rev-vdW-DF2 predicts that H_ad on acac/Mo(110) with an acac areal density of 2.3 nm⁻² (1.75 nm² cell, acac: acetylacetonate) (remark: the layer has a lower arrangement that the search missed) has a q_ads (Bader) of -0.44 e, an adsorption-induced work function change of -0.06 eV and an ω_max of the adsorbate (harmonic) of 1339 cm-1.